DFT results

Compound  Symmetry  Case  Theory  Remark  Result
amorphous InGaZnO_x (In/Ga/Zn molar ratio 10/1/1)  -  O atom (bonded to 3 In at 2.06 to 2.18 Å) (the lower in coupling of 2 such), sample 1, generated by quenching, no defect introduced  r2SCAN with semicore states  such values missed their lab check; a learned potential made the glass  quadrupole coupling C_Q of ¹⁷O -3.97 MHz
aqueous half-reaction [Sn(HPO4)(OH)4(H2O)]²⁻ + 2 H⁺ + 2 e⁻ ⇌ [Sn(HPO4)(OH)2]²⁻ + 3 H2O  -  ligand, in any protonation state: phosphate  PBE0-D3(BJ)/SMD//B3LYP-D4 with 12 explicit outer waters  the method's mean absolute error on like measurements is 0.19 V  standard reduction potential vs SHE 0.20 V
clean, flat bcc Mo(110) surface  -  primitive surface unit cell  r2SCAN + Boltzmann transport  this method missed its lab check  diffuseness 1 - p of electron scattering (share of drift momentum lost, 0 if specular) 0.099; added resistivity times thickness per surface of a thick film (averaged over current directions) 1.04 μΩ cm nm; added resistivity times thickness per surface of a thick film (current along [001]) 1.32 μΩ cm nm; added resistivity times thickness per surface of a thick film (current along [1-10]) 0.76 μΩ cm nm; diffuseness 1 - p of electron scattering (share of drift momentum lost, 0 if specular) (before relaxation) 0.106; added resistivity times thickness per surface of a thick film (if it were fully diffuse) 10.54 μΩ cm nm
pristine CoSi$_2$(111) terminated by a complete Si–Co–Si triple layer  -  O atom (in C4H10AlO; bonded to C and Al, and to Si of the surface) of reacted AlMe2(OiPr) (split into C4H10AlO (on Co and Si) and CH3 (on Si)), 0.91 nm⁻² coverage  r2SCAN ΔSCF on r2SCAN+rVV10 geometries  not checked against measurements; other products may be lower  core-level O 1s binding-energy shift (relative to O bonded to C and Al in gaseous AlMe2(OiPr), after adding the adsorbate-free surface's work function) 0.89 eV; initial-state part of the O 1s shift (relative to O bonded to C and Al in gaseous AlMe2(OiPr), after adding the adsorbate-free surface's work function) 3.42 eV; final-state (screening) part of the O 1s shift (relative to O bonded to C and Al in gaseous AlMe2(OiPr), after adding the adsorbate-free surface's work function) -2.53 eV
bare Cu(100)  -  ordered monolayer of the carboxylic acid C12H24O2 (R-COOH → RCOO* + ½ H2, R = undecyl), 3.94 molecules per nm², 1 per cell  optB88-vdW on rev-vdW-DF2 geometries  this kind of calculation missed its lab check; such changes were mostly too negative; noisy by about 0.05 eV  change in work function on coating -0.81 eV
the gas-phase dissociation HfF4(AsH3)⁻ → HfF3(AsH3)⁻ (as loosely held pieces) + F  -  -  ωB97M-V//ωB97X-D3(BJ)  not checked against measurements  dissociation energy at 0 K 6.08 eV
polar dissociation of an isolated MoOF$_4$ molecule to MoF$_4$⁺ and O⁻ by electron impact  -  -  B2GP-PLYP-D3(BJ)//ωB97X-D3(BJ)  not checked against measurements  thermochemical threshold energy at 0 K 14.21 eV
Au5 In1 K3  Imma  r2SCAN-relaxed structure, a < c < b  HSE06 + Boltzmann transport with a constant mean free path  the same calculation in r2SCAN missed its lab check  ordinary weak-field Hall coefficient at 295 K (negative if electron-like) (field along a) -19.2 ×10⁻¹⁰ m³/C; ordinary weak-field Hall coefficient at 295 K (negative if electron-like) (field along b) -16.0 ×10⁻¹⁰ m³/C; ordinary weak-field Hall coefficient at 295 K (negative if electron-like) (field along c) -4.45 ×10⁻¹⁰ m³/C; ordinary weak-field Hall coefficient at 295 K (negative if electron-like) (averaged over directions) -13.2 ×10⁻¹⁰ m³/C
the gas-phase dissociation SnMeI → SnMe + I  -  -  r2SCAN-D4//ωB97X-D3(BJ)  not checked against measurements  bond dissociation energy at 0 K 2.84 eV
gaseous CF3CF2CH3  -  name: 1,1,1,2,2-pentafluoropropane  r2SCAN-D4//ωB97X-D3(BJ)  not checked against measurements; the ion is at best metastable  adiabatic electron affinity (the anion is much stretched) -0.66 eV; anion vertical detachment energy (the anion is much stretched) 2.27 eV
otherwise bare GaN(10-10)  -  reaction Al(CH3)3(g) + NH2* → NH(Al(CH3)2)* + CH4(g) (exchange with a surface group; the two bonds swap partners) at a surface Ga atom, co-adsorbed H on an adjacent N, slab supercell with 1.32 nm² surface area per side  RPBE//r2SCAN+rVV10  not checked against measurements  adsorption energy before reaction (negative if bound) -1.18 eV; reaction energy (from the separated reactants to the separated products) -0.87 eV; reaction energy (from the separated reactants to the adsorbed products, before desorption) -0.82 eV; desorption energy of the gaseous product -0.05 eV
monoclinic HfO$_2$  P2$_1$/c  phosphorus-for-hafnium substitution (PHf), defect charge +1, with off-site relaxation of P, no phonon scattering by electrons or holes, mean over crystal directions  r2SCAN + T-matrix and Boltzmann transport  this method missed its lab check on dopants that give free carriers; the defect's scattering is probably a little low; the host's anharmonic force constants fit less well than usual  threshold defect concentration (lowering the lattice thermal conductivity at 300 K by 10%) 1.8e+19 cm⁻³; threshold defect concentration (lowering the lattice thermal conductivity at 300 K by 50%) 2.7e+20 cm⁻³
a-SiO$_2$ (4.1 OH/nm²)  -  reaction CH3O3S* + H* → MeSO3H at a full inhibitor layer of methanesulfonic acid (bound by MeSO3H + OH* → CH3SO3* + H2O; 3.4 per nm²), surface cell area 1.45 nm²  ωB97M-V//r2SCAN+rVV10  r2SCAN+rVV10 missed its lab check on layers' densities and losses; one patch of a glass that a learned potential made; the slab has a lower form  reaction energy (to the separated products) 2.16 eV
BBB* → B2* + B* on the Al-terminated Al$_3$Ta(110) surface  -  -  r2SCAN+rVV10//rev-vdW-DF2  the same calculation in rev-vdW-DF2 missed its lab check  activation barrier from the adsorbed reactant 1.80 eV
P6_3mc ZnO with a substitutional Sn_Zn concentration of 8.8×10²⁰ cm⁻³ (2.08% of Zn sites)  -  host at its undoped r2SCAN lattice constants, with an ordered array of neutral impurities  r2SCAN meta-GGA  not checked against measurements  mean linear lattice strain if the cell were freed 0.335 %; lattice strain along c if the cell were freed 0.540 %; lattice strain perpendicular to c if the cell were freed 0.233 %; linear lattice strain per dopant density 3.80 Å³; calculated change in the band gap from the dopants' lattice strain alone -0.019 eV
a-In-Ga-O (cation ratio In:Ga = 2:1)  -  In atom (bonded to 6 O; 3.86 Å from the defect) at an O vacancy holding one H (charge +1; as H on metal; the missing O was bonded to 2 In and 1 Ga; nearest metals In at 1.9 Å, In at 2.1 Å, Ga at 2.6 Å, Ga at 3.1 Å and Ga at 3.3 Å)  LAK on r2SCAN geometries  such values missed their lab check, which had only other elements; a learned potential made the glass; the sign means little, as η is near 1  quadrupole coupling C_Q of ¹¹⁵In -78 MHz
beta-Si$_3$N$_4$  -  silicon self-interstitial (Si$_{\mathrm{i}}$), spin magnetic moments of 0 and 1 μB in charge states -2 and -3, respectively  r2SCAN meta-GGA  a lower electronic state was found; the carrier changes its orbital on the way; one vibration describes it poorly; from an extrapolated curve; such barriers missed their lab check, and real ones can be far lower  classical capture barrier from the configuration-coordinate curves (electron capture at charge -2) 0.05 eV
4H-SiC  P63mc  F on C's site, 4H polytype, charge 0, spin 1/2, on the quasi-cubic site of C, about Cs symmetry, nucleus: Si with 4 C at 1.89 to 1.90 Å, 2.65 Å from the atom with the most spin, mean of 2 alike  HSE06 hybrid DFT  -  net spin on the atom (in its Voronoi cell) 0.065 electrons; net s spin on the atom (in its PAW sphere) 0.002 electrons; net p spin on the atom (in its PAW sphere) 0.003 electrons; net d spin on the atom (in its PAW sphere) 0.017 electrons
NiAs-type IrSn  P63/mmc  -  r2SCAN + Boltzmann transport  this method missed its lab check  phonon-limited resistivity at 673 K (along a) 18.2 μΩ cm; phonon-limited resistivity at 673 K (along c) 39.9 μΩ cm; phonon-limited resistivity at 673 K (averaged over directions) 22.2 μΩ cm
slab model of the monoclinic Hf$_{0.5}$Zr$_{0.5}$O$_2$ (111) surface (P21/c, free-standing, 3 cation layers)  -  clean slab, Hf planes alternating with Zr planes, in-plane lattice optimized, areas referred to the as-cut slab  r2SCAN on r2SCAN+rVV10 geometries  not checked against measurements  surface energy (mean of both faces) 1.30 J/m2; energy relative to the bulk monoclinic (P21/c) phase 665.1 meV per cation; magnitude of the difference between its faces' vacuum levels 0.00 eV
bixbyite In$_2$O$_3$  Ia-3  selenium-for-oxygen substitution (SeO), charge state +2  r2SCAN meta-GGA  -  Bader charge of In (one atom 3.3 Å from the defect's centre) 1.94 e; Bader charge of O (mean over 2 atoms 3.3 Å from the defect's centre) -1.27 e; Bader charge of In (one atom 3.4 Å from the defect's centre) 1.94 e; Bader charge of O (mean over 2 atoms 3.4 Å from the defect's centre) -1.27 e; Bader charge of O (one atom 3.5 Å from the defect's centre) -1.27 e; Bader charge of O (one atom 3.9 Å from the defect's centre) -1.26 e
e + IrClBr$_3$ → Cl + IrBr$_3$+ + 2e (dissociative ionization, gas phase)  -  -  B2GP-PLYP-D3(BJ)//ωB97X-D3(BJ)  not checked against measurements; a ground state's spin is unsure  thermochemical threshold energy at 0 K 11.30 eV
antiparallel bilayer of PtSe2 on GaSe midway between AbbA BaC and AbbA CbA stacking  -  bottom-up stacking notation, uppercase anions, strained into a commensurate 1×1 cell  rev-vdW-DF2  not checked against measurements  electrostatic potential step (vacuum above minus below) -156.9 mV
reaction N2* → 2 N* on Si-terminated MnP-type RhSi(011) (axes b < a < c)  -  -  optB88-vdW//rev-vdW-DF2  the same calculation in rev-vdW-DF2 missed its lab check; a much lower path may exist  activation barrier from the adsorbed reactant 3.03 eV; energy of the transition state relative to the gas-phase reactant 2.88 eV
4-atom Au cluster on the unpassivated (001) surface of β-Mo$_2$N-type tetragonal W$_2$N  -  most favorable stacked or standing-up configuration  DFT (PBEsol)  the surface is metastable, as it has a lower form  shortest Au-Au distance within the cluster 2.60 Å; shortest distance to a surface W atom 2.63 Å; net Bader charge on the cluster -1.41 e; net Hirshfeld spin moment on the cluster 0.0 μB; adhesion energy against the free cluster frozen in this shape (positive if bound) 7.65 eV
Hf6CoBi2  P-62m  r2SCAN structure  r2SCAN with spin–orbit coupling + Boltzmann transport with a constant mean free path  the same calculation in r2SCAN missed its lab check; so anisotropic that a polycrystal's value can lie far from the mean  ordinary weak-field Hall coefficient at 295 K (negative if electron-like) (field along a) -2.17 ×10⁻¹⁰ m³/C; ordinary weak-field Hall coefficient at 295 K (negative if electron-like) (field along c) 41.0 ×10⁻¹⁰ m³/C; ordinary weak-field Hall coefficient at 295 K (negative if electron-like) (averaged over directions) 12.2 ×10⁻¹⁰ m³/C
Ge-doped polar orthorhombic (Pca2_1) Hf$_{0.5}$Zr$_{0.5}$O$_2$ with Ge on 6.25% of the cation sites and uncompensated vacancies on 3.12% of the O sites  -  relaxed lattice parameters and positions (zero stress), one Hf$_{15}$Zr$_{15}$Ge$_2$O$_{62}$ SQS, no configurational averaging  DFT-LDA  not checked against measurements  lattice constant a 5.206 Å; lattice constant b 4.983 Å; lattice constant c 5.035 Å
Cl-adsorbed Ru(0001) (θ = 1.3 Cl/nm², initially adsorbate-free surface)  -  0.76 nm² supercell  rev-vdW-DF2//r2SCAN+rVV10  r2SCAN+rVV10 missed its lab check on level shifts  work function 5.16 eV; change in work function from the unmodified surface -0.07 eV
one tin atom incorporated in delta-phase Ni$_2$Si at the nickel lattice site 0.7 Å below the (100) surface terminated by nickel  -  b < a < c setting, Sn relaxes off-site  rev-vdW-DF2  this method missed its lab check on pure metals; the clean slab may be magnetic  substitution energy (Sn taken from solid α-Sn, Ni returned to ferromagnetic solid Ni) -0.08 eV
amorphous InGaZnO_x (In/Ga/Zn molar ratio 3/2/1)  -  In atom (neighbours O at 2.04, 2.08, 2.11 and 2.13 Å; nearest metal Ga at 3.24 Å; 5.83 Å from the defect) at an O vacancy (charge +1; the missing O was bonded to 1 In, 1 Ga and 1 Zn; nearest metals In at 2.2 Å, Ga at 2.5 Å, Zn at 2.6 Å, Zn at 2.7 Å and In at 3.4 Å)  LAK on r2SCAN geometries  a learned potential made the glass; it may ionize in a larger cell; this form is never the stable one in HSE06  net s spin on the atom (in its PAW sphere) 0.006 electrons; net p spin on the atom (in its PAW sphere) 0.001 electrons; net d spin on the atom (in its PAW sphere) 0.000 electrons
O at an interstitial site in low-density amorphous InGaZnO$_4$, ρ = 4.75 g cm⁻³  -  site of a peroxide dumbbell at defect charge 0, one O lying 1.91 Å from Ga and 2.03 Å from Zn, its partner 1.89 Å from Ga and 2.20 Å from Zn  DD-PBE0  a learned potential made the glass; not checked against measurements, and a related check on crystals missed; a single hole may be bound too weakly; one site in one model; a lower form of another sort isn't counted  effective correlation energy U -1.09 eV
β-Ga$_2$O$_3$  C2/m  cobalt-for-gallium substitution (CoGa), charge -1, spin 3/2, on the Ga site with 6 O at a mean 2.00 Å, about Cs symmetry, nucleus: O with 2 Ga at 1.80 to 1.89 Å and 1 Co at 2.05 Å, 2.05 Å from the atom with the most spin, mean of 2 alike  r2SCAN on HSE06 geometries  the sign means little, as η is near 1  quadrupole coupling eQVzz/h of ¹⁷O -4.20 MHz